formula, space group, system, theory, result
BiNiO(AsO4), P-1, -, r²SCAN+U, energy of formation -1.47 eV/atom
CoO2H, Pnnm, ISPIN = 1, r²SCAN+rVV10, energy of formation -1.29 eV/atom
CeRu2P2, I4/mmm, -, DFT-r2SCAN, shear modulus 102 GPa; Young's modulus 246 GPa
BaMg2O3, I4/mmm, -, DFT-r2SCAN, net moment 0.00 μB/atom